Q: What does TM give for NbAsP (space group No. 13) (2/2 SL)?
A: The formation energy is -0.69 eV/atom.

Task: estimate the MACE-MPA-0 (machine-learned potential) result for SrCu2O2 (space group I41/amd).
Answer: formation energy -1.48 eV/atom

Task: estimate the TPSS result for Hg$_{2}$SnGeAs$_{4}$ (space group No. 82) (remark: doubtful: it includes the strain energy of another functional's geometry).
Answer: formation energy 0.04 eV/atom

Q: What does vdW-DF-cx give for Cd5Y (space group Cmmm) (remark: doubtful: it includes the strain energy of another functional's geometry)?
A: The formation energy is -0.22 eV/atom.

Q: What does rVV10 give for HfVSe$_{2}$S$_{2}$ (space group No. 156) (4/4 SL)?
A: The formation energy is -1.09 eV/atom.

Task: estimate the r2SCAN+rVV10 result for Sn2Bi2Te3Se3 (space group Pm) (1 + 1 superlattice).
Answer: formation energy -0.30 eV/atom

Q: What does PET-OMat-S (machine-learned potential) give for intermetallic Sc$_{4}$Hf$_{2}$TlIn (space group No. 123) (1/1 SL)?
A: The formation energy is -0.19 eV/atom.

Q: What does HSE06 give for yttrium tantalum nitride (YTaN$_{2}$) (space group No. 194) (remark: doubtful: it includes the strain energy of another functional's geometry)?
A: The formation energy is -1.60 eV/atom.

Task: estimate the r2SCAN result for HfIrNiSi3 (space group R3m).
Answer: formation energy -0.63 eV/atom

Q: What does r2SCAN+SOC give for intermetallic AgLaPt$_{2}$Al$_{2}$ (space group No. 164)?
A: The formation energy is -0.94 eV/atom.

Q: What does PET-OMat-S (machine-learned potential) give for Sb3TeS (space group P2/m) (1 + 1 superlattice)?
A: The formation energy is -0.05 eV/atom.

Q: What does PBEsol give for YFeC2 (space group Cc)?
A: The formation energy is -0.36 eV/atom.